| Compound | System | Method | Remark | Result |
|---|---|---|---|---|
| initially clean monoclinic ZrO2(-111) with 1.5 HF per nm² adsorbed | reaction HF(g) → HF(surface, split or whole), in-plane supercell area: 1.33 nm2 | r²SCAN+rVV10 | not checked against measurements | average reaction energy from zero to this coverage -2.14 eV; interval-averaged reaction energy (coverage from 0.8/nm² to the current coverage) -2.10 eV |
| AlN (wurtzite), B content 16.7% of cation sites | (0001) film, biaxial strain ε = 0%, one quasi-random cation arrangement in an Al40B8N48 cell | LDA | not checked against measurements | longitudinal bulk acoustic wave velocity along the c axis, open circuit 11.17 km/s |